Calculated properties

1. clean (001)-oriented C54 TiSi2 surface, surface Ti atom (bonded to 7 Si, and to O and C of the adsorbate; 0.1 Å above the adsorbate-free surface's top heavy atom) beside intact adsorbed CoCp(CO)2, coverage 0.64 per nm²: RPBE ΔSCF on r²SCAN+rVV10 geometries (remark: its lab check passed, but had no case like this; the thin slab distorts; the surface is metastable, as it has a lower form; at best metastable, as a reacted form is lower; a bond of the surface opens) core-level Ti 2p3/2 binding-energy shift (relative to the substrate's own line) 0.63 eV
2. clean Mo(110), reaction MoO2Cl2 → MoOCl2* + O* at a full inhibitor layer of aniline (bound by aniline → C6H6N* + ½ H2; 2.6 per nm²), 1.54 nm² cell: r²SCAN+rVV10 (remark: not checked against measurements; the adsorbed precursor is ionized, so this holds only at about one per cell; the inhibitors move aside, over an unknown barrier) activation barrier (from the adsorbed state) 0.13 eV
3. vacuum-separated HfO2 (010) slab containing 6 cation layers and constructed from the monoclinic structure (space group P21/c), with 1 × (O replaced by 2 F) on each face per 26 Å² cell: r²SCAN+rVV10 (remark: not checked against measurements) change from the bulk in the spacing between cation layers 1 and 2 (counted from the surface, mean of both faces) -0.1 %, change from the bulk in the spacing between cation layers 2 and 3 (counted from the surface, mean of both faces) 0.3 %, change from the bulk in the spacing between cation layers 3 and 4 (counted from the surface, mean of both faces) -0.2 %
4. the first transition state in the aqueous cleavage of the Si-N bond of Si(NHSiH3)2(OH)-NHSiH3 (a cluster model of silicon nitride) by HF with H3O⁺, 3 further explicit waters, etchant at 1 mol/L, its parts already together, associative path; at this point: Si-F forms and 2 H transfers: B3LYP-D4/C-PCM Si-N distance (bond to the leaving group) 1.860 Å, magnitude of the imaginary frequency 159 cm-1, Si-F distance (forming bond) 2.429 Å, angle between the forming bond and the bond to the leaving group 173 degrees